PBEsol + Kubo-Greenwood predicts that a random distribution of interstitial nitrogen in cobalt (space group P63/mmc, hexagonal) (concentration of 3.1 per 100 lattice sites, magnetic moments initialized parallel, no lattice vibrations, isotropic average) (remark: not checked against measurements) has a residual resistivity of one spin channel alone (spin parallel to the starting moments) of 58 μΩ cm and a residual resistivity of one spin channel alone (spin antiparallel to the starting moments) of 48 μΩ cm. PBEsol + Kubo-Greenwood predicts that randomly distributed Co_Al substitutional defects in cobalt aluminide (space group Pm-3m, cubic) (defect site fraction 6.1/100 overall, 12% on Al sites, FM initial guess, static ions, mean over x, y and z) (remark: not checked against measurements) has a residual resistivity of one spin channel alone (spin parallel to the starting moments) of 110 μΩ cm and a residual resistivity of one spin channel alone (spin antiparallel to the starting moments) of 480 μΩ cm.